cubic diamond (carbon), Rh(C) defect; r²SCAN; Bader charge on Rh for defect charge state q = +1 0.55 e; Bader charge on Rh for defect charge state q = 0 0.49 e; Bader charge on Rh for defect charge state q = -1 0.42 e
tetragonal barium metatitanate, Rh(Ti) defect; r²SCAN (remark: the perfect host is probably unstable at 0 K); Bader charge on Rh for defect charge state q = +2 1.95 e; Bader charge on Rh for defect charge state q = +1 1.79 e; Bader charge on Rh for defect charge state q = 0 1.62 e; Bader charge on Rh for defect charge state q = -1 1.40 e; Bader charge on Rh for defect charge state q = -2 1.13 e
Rh(111) (one adatom), added Rh atom (originally bonded to 3 Rh) carrying 2 HCOO, 1.55 nm² surface cell; r2SCAN+rVV10 (remark: its electronic state is in doubt; r2SCAN+rVV10's magnetism here may be an artefact); Bader partial charge on the rhodium atom 0.50 e; combined Bader charge of the ligands -1.15 e; displacement of the Rh atom away from the surface -0.12 Å; d_min(Rh–surface) 2.40 Å; residual coordination number of the Rh atom to the surface 3
cassiterite (tin(IV) oxide), Rh(Sn) defect; r²SCAN (remark: this charge state isn't settled); Bader charge on Rh for defect charge state q = +2 1.93 e